DFT results

bare W(110) surface, reaction HfCp(NMe2)3 → C11H22HfN3* + H* (by C-H scission; HfCp(NMe2)3 = (cyclopentadienyl)tris(dimethylamido)hafnium) at a full inhibitor layer of ethanethiol (bound by EtSH → C2H5S* + ½ H2; 6.1 per nm²), less one molecule per cell,, at a gas pressure of 10 Pa, in a 1.48 nm² simulation cell by transition-state theory on r2SCAN+rVV10 (remark: not checked against measurements; a product has no bond to the surface, and might desorb; with estimated vibrations) -> log10 of the reverse rate constant in s⁻¹ at 250 °C 9.1
carbon-doped oxide (SiCOH) with one CH3 for every three Si (amorphous Si$_{30}$C$_{10}$O$_{55}$H$_{30}$ model), reaction Si-CH3 + NH3 → Si-NH2 + CH4 of one molecule with one Si-CH3 bond, scission of one 1.83 Å bond chosen for its low-energy product, with 3 O and 1 C around the attacked silicon and 3 H and 1 Si around the leaving carbon, whose other bonds lie 109°, 112° and 113° from it by r2SCAN on r2SCAN+rVV10 geometries (remark: the same calculation in r2SCAN+rVV10 missed its lab check on reaction energies; the glass is a bond-switching model) -> energy change on reaction (starting from the free gas and the empty glass, by-product lost to the gas phase, negative if energetically favoured) -0.89 eV
HF on the (0001) surface of low quartz, α-SiO$_2$, with 9.7 F per nm², molecular adsorption, coverage 0.70 nm⁻² by r2SCAN+rVV10 (remark: not checked against measurements) -> binding energy to the surface (negative if bound) -0.31 eV
V_O defect in amorphous In-Ga-Zn oxide, In/Ga/Zn = 1/1/2, N = 162 atoms, sample 8 by r2SCAN + transition-state theory (remark: a learned potential made the glass; not checked against measurements; corrected for the glass's own relaxation) -> effective activation energy of defect diffusion, charge state +2, 100 to 400 °C 0.96 eV, log10 D$_0$ (cm²/s), q = +2, 100–400 °C -2.1
a-SiCN:H with 21 at.% H (modeled as Si$_{46}$N$_{32}$C$_{26}$H$_{28}$), reaction Si-H + HF → Si-F + H2 of one molecule with one Si-H bond, at one 1.49 Å bond picked as typical, with the attacked Si bonded to H at 1.49, N at 1.81, C at 1.94 and C at 2.13 Å, and the leaving H to 1 Si, with the molecule beside it, before it reacts by r2SCAN+rVV10 (remark: the glass is a bond-switching model) -> d(Si–H) between the attacked and leaving atoms 1.49 Å, r(Si_attacked–F_molecule) 5.55 Å, separation of the migrating hydrogen from the molecule-derived fluorine 1.15 Å, r(H···H) between the transferring and leaving atoms 5.57 Å
cyclo[CH2CH2CH2CH2CHCH] adsorbed on Al-terminated RuAl(100) by rev-vdW-DF2 -> nearest surface Al distance from adsorbate C 2.05 Å, longest C-C bond length in the adsorbate 1.56 Å
NH2 adsorbed on bare C54-TiSi2(001), coverage 0.64 per nm², intact by optB88-vdW (remark: not checked against measurements; the thin slab distorts; the surface is metastable, as it has a lower form) -> binding energy to the surface (negative if bound) -3.70 eV
the gas-phase dissociative ionization e⁻ + CaI2 → CaI⁺ + I + 2 e⁻ by r2SCAN-D4//ωB97X-D3(BJ) (remark: not checked against measurements) -> thermochemical threshold E$_{th}$(0 K) 9.60 eV
single Zn atom on freestanding 1H-MoS$_2$ monolayer with two adjacent S column vacancies (four S atoms missing), where the adatom comes to rest by r2SCAN+rVV10 (remark: this method missed its lab check) -> normal distance to the central plane of the 2D layer 1.73 Å
tetragonal P42/nmc ZrO$_2$ with Ga substituting 6.25% of the cation sites and charge-compensating vacancies on 1.56% of the O sites, polar-phase (001) in-plane lattice, ε$_∥$ = -3%, this phase in its lowest-energy epitaxial orientation, single quasirandom Zr$_{30}$Ga$_2$O$_{63}$ supercell by r2SCAN+rVV10 -> Born effective charge Z* of Ga (average) 3.33 e, Born effective charge Z* of Zr (average) 5.39 e, Born effective charge Z* of O (average) -2.67 e
a-In-Zn-O (cation ratio In:Zn = 1:3), Zn atom (bonded to 4 O; 2.79 Å from the defect) at interstitial H (charge -1; as H on metal; nearest metals Zn at 1.6 Å, Zn at 1.7 Å, Zn at 2.6 Å, Zn at 2.6 Å and Zn at 2.8 Å) by LAK on r2SCAN geometries (remark: such values missed their lab check; a learned potential made the glass; usually not the lowest form at this charge; includes a lasting rearrangement of the glass) -> QCC C_Q for Zn-67 19.6 MHz
a-In–Ga–Zn–O with cation ratio In:Ga:Zn = 3:1:2, O atom (neighbours Ga at 1.88 Å (which has 4 O), Zn at 1.94 Å (4 O), In at 2.13 Å (5 O), In at 2.39 Å (6 O)), quenched sample no. 5, free of defects by r2SCAN ΔSCF (remark: not checked against measurements; a learned potential made the glass) -> O 1s XPS binding energy shift vs. the mean over O atoms in the defect-free film 0.18 eV
w-aluminium nitride, C interstitial ($\mathrm{C_{i}}$), defect charge 0, total spin 1, approximate point group Cs by DFT-HSE06 (remark: the ground state is unsure) -> N↑ − N↓ summed over all Al atoms 0.31 electrons, N↑ − N↓ summed over all C atoms 0.80 electrons, N↑ − N↓ summed over all N atoms 0.89 electrons
a-Si$_3$N$_4$ with 4.3 NH$_2$/nm² and 4.3 NH/nm², reaction Ru(dmbd)(CO)3 → Ru(dmbd)(CO)2* + CO (Ru(dmbd)(CO)3 = tricarbonyl(2,3-dimethylbutadiene)ruthenium) at a full inhibitor layer of acetic acid (bound by AcOH + NH2* → C2H3O2* + NH3; 4.3 per nm²), at a gas pressure of 10 Pa, in a 1.16 nm² simulation cell by transition-state theory on optB88-vdW//r2SCAN+rVV10 (remark: not checked against measurements; a spectator ligand has slipped on or left its metal; its edge-sharing tetrahedra may be unusually reactive; one patch of a glass that a learned potential made; the slab has a lower form; with estimated vibrations) -> log10 of the net rate per site in s⁻¹ at 150 °C, for this reaction in the absence of competing ones -21.3, log10 of the net rate per site in s⁻¹ at 250 °C, for this reaction in the absence of competing ones -17.3, log10 of the net rate per site in s⁻¹ at 350 °C, for this reaction in the absence of competing ones -14.6
thermal ALD of Mo on Mo(110) from Mo(CH2CHCH2)4, then O2, then H2, doses: 10 Pa for 2 s then 100 Pa for 10 s then 100 Pa for 10 s, with 5 s purges by a mean-field microkinetic model on rev-vdW-DF2 (worse than guessing on published processes) (remark: this model missed its lab check; the precursor already loosens a ligand as it lands; the model has no sink for the precursor's carbon, so any that stays limits growth; saturation is unsure, as dense layers rebuild the surface; no growth of Mo, with solid MoO2 favoured; that may be false, as this functional puts deposition too far uphill) -> net growth per cycle (GPC) of Mo at 100 °C 0.00 atoms/nm², net growth per cycle (GPC) of Mo at 200 °C 0.00 atoms/nm²
rutile tin(IV) oxide (P4$_2$/mnm), N interstitial ($\mathrm{N_{i}}$) by DD-RSH-CAM (remark: a lower state may be missing; a charge may not be stable; the host's gap may be too wide; this method missed its lab check) -> charge-state transition level (2+/+) referenced to the VBM 2.67 eV, charge-state transition level (2+/+) under the CBM 1.47 eV, charge-state transition level (+/0) referenced to the VBM 2.74 eV, charge-state transition level (+/0) under the CBM 1.40 eV
beta-Ga2O3 (C2/m), Ge on Ga's site next to a vacancy of Ga, charge 0, spin 1, on the Ga site with 4 O at a mean 1.84 Å and the Ga site with 4 O at a mean 1.84 Å, about C2h symmetry, nucleus: Ga with 4 O at 1.83 to 1.86 Å, 4.28 Å from the atom with the most spin, mean of 2 alike by r2SCAN on HSE06 geometries -> e²qQ/h for ⁶⁹Ga 15.0 MHz, integrated spin magnetization in the atom's Voronoi volume 0.000 electrons
metathesis reaction TaF$_5$ + Al(C$_2$H$_5$)$_3$ → Ta(C$_2$H$_5$)F$_4$ + Al(C$_2$H$_5$)$_2$F in the gas phase by ωB97X-D3(BJ) -> Ta–C internuclear separation for the new bond in the first-listed product 2.12 Å, Mayer bond index for the Ta-C bond formed in the first product 1.08, net atomic charge of Ta in the first product by Hirshfeld partitioning 0.92 e, length of the newly formed Al–F bond in the second product 1.67 Å, Mayer bond order of the second product's new aluminum–fluorine bond 1.06, Hirshfeld (stockholder) charge on the second product's Al atom 0.63 e
TaCl$_5$ on Si(100)-(2×1) with each dimer atom capped by a single H, molecular adsorption, coverage 0.85 nm⁻² by r2SCAN+rVV10 -> minimum Ta-H distance between adsorbate Ta and surface H 2.02 Å, largest Δr(Ta–Cl) upon adsorption 0.061 Å
dissociative (e,2e) reaction of gas-phase AlCl2Br leading to neutral AlCl2 and the Br⁺ ion by r2SCAN-D4//ωB97X-D3(BJ) (remark: not checked against measurements) -> thermochemical threshold E$_{th}$(0 K) 16.00 eV
Al (aluminium) (Fm$\bar{3}$m), Nb_Al at the ISF on the (111) plane by PBEsol on rescaled r2SCAN geometries (VASP) (remark: not checked against measurements; the reference site may not be converged) -> ΔE$_{seg}$ (site adjacent to the fault plane, nearest position, negative = segregation favored) -0.064 eV
Pt5Al3 (Pbam) by RPBE//rev-vdW-DF2 (remark: not checked against measurements) -> Gibbs energy of formation, harmonic approximation, 200 °C -0.892 eV per atom, Gibbs energy of formation, harmonic approximation, 300 °C -0.891 eV per atom, Gibbs energy of formation, harmonic approximation, 400 °C -0.891 eV per atom
dimer-reconstructed Ge(100)-(2×1) surface with each dimer atom capped by one Cl, etch step (*Ge)2(*GeCl)GeCl + H(g) → (*Ge)(*GeCl)GeHCl + *Ge• (H• breaking the Ge-Ge back bond), 1.28 nm² slab cell by r2SCAN+rVV10 (remark: its electronic state is in doubt) -> ZPVE correction to ΔE$_{rxn}$ (product relative to separated reactants) 0.19 eV
gaseous SiF4(PMe3), name: tetrafluoro(trimethylphosphine)silicon by PBE0-D3(BJ)//ωB97X-D3(BJ) (remark: not checked against measurements; the ion is at best metastable; a dipole-bound anion wouldn't show in this basis) -> AEA (anion consists of loosely bound fragments) -0.27 eV
polar orthorhombic (Pca21) HfO2 with Al on 6.25% of the cation sites and Nb on 6.25% of the cation sites, stress-free, one quasi-random Hf28Al2Nb2O64 cell, uniform polarization reversal through the tetragonal structure by r2SCAN+rVV10 (remark: this method missed its lab check; the tetragonal structure is distorted; real films switch at far lower fields) -> homogeneous-switching coercive field from the path's steepest slope, forward 11.9 MV/cm, intrinsic coercive field from the maximum slope of the switching path, backward 12.6 MV/cm
a free-standing (101) film of 8 cation layers cut from polar orthorhombic (Pca21) HfO2, polar axis c, with 1 × (O replaced by N on the positive face and H⁺ added on the negative face) per 36 Å² cell by LDA on r2SCAN+rVV10 geometries (remark: not checked against measurements; sensitive to the arrangement of H) -> vacuum-level shift on going from the negatively to the positively polarised face 0.69 eV
gas-phase GeH$_3$⁺ production via e⁻ + GeH$_3$(NH$_2$) → GeH$_3$⁺ + NH$_2$ + 2e⁻ by r2SCAN-D4//ωB97X-D3(BJ) (remark: not checked against measurements) -> thermochemical threshold E$_{th}$(0 K) 11.46 eV
amorphous form of HfOF$_2$, reaction HfCl* + F* + HCl(g) → HfCl2* + HF(g) at a top Hf atom (originally bonded to 6 F), 1.39 nm² slab cell by r2SCAN+rVV10 (remark: not checked against measurements; one site of one small amorphous model) -> ΔE$_{uptake}$ of the ligand 0.12 eV
a-In-Zn-O (cation ratio In:Zn = 5:1), O atom (bonded to 4 In at 2.11 to 2.29 Å), quenched sample no. 2, free of defects by DFT-r2SCAN (remark: such values missed their lab check; a learned potential made the glass) -> ¹⁷O quadrupolar coupling constant C_Q 3.12 MHz, electric field gradient asymmetry parameter 0.74
interstitial H in loosely packed, low-density amorphous InGaZnO$_4$ (5.53 g/cm³), structure 6, 168 atoms per cell, E$_F$ = E$_C$, μ = ½E(H$_2$) by DFT-r2SCAN (remark: a learned potential made the glass; not checked against measurements; includes a lasting rearrangement of the glass) -> formation energy of the charge -1 defect at its most stable site as an OH group with two electrons trapped alongside -0.11 eV
amorphous Ga-Zn oxide (Ga:Zn = 1:1), Zn atom (bonded to 3 O; to 4 O without the defect; 2.84 Å from the defect) at interstitial H (charge -1; as a hydroxyl; nearest metals Ga at 2.5 Å, Ga at 2.5 Å, Zn at 2.5 Å, Zn at 2.6 Å and Zn at 2.8 Å) by LAK on r2SCAN geometries (remark: such values missed their lab check; a learned potential made the glass; metals trap two of the electrons, and in HSE06 such forms are almost never as stable as charge +1) -> QCC C_Q for Zn-67 33.9 MHz
gaseous TiCpF, name: (cyclopentadienyl)fluorotitanium by ωB97M-V//ωB97X-D3(BJ) (remark: not checked against measurements) -> ionization energy without geometry relaxation 6.55 eV, adiabatic ionization energy 6.42 eV, EA_vert 0.22 eV